DFT results

With hybrid DFT (HSE06), we obtain for NaAgHgGeSSe3 (P1, no. 1) ((010)-plane biaxial strain: +2%) a calculated electronic band gap of 1.14 eV.